Compound  Symmetry  System  Functional  Remark  Result
monoclinic chromium tetraphosphide  C2/c  (001) surface plane, 10.6 Å film  LDA  -  work function 5.38 eV
trigonal Ba-Zn-Sn compound Ba$_2$Zn$_6$Sn$_3$  P31m  neutral Zn vacancy (7-fold site), 33-atom cell, from the pure elements  AM05  doubtful: it includes the strain energy of another functional's geometry  ΔE$_f$ 0.73 eV
MgLaSc2Pd4  R-3m  (11-20) surface, 11.4 Å film  PBEsol  -  specific surface energy 1.26 J/m²
rhombohedral Mg-Sc-Pd-Sn compound MgSc$_2$Pd$_4$Sn  R$\bar{3}$m  -  vdW-DF2  doubtful: it includes the strain energy of another functional's geometry  formation energy per atom -0.75 eV atom⁻¹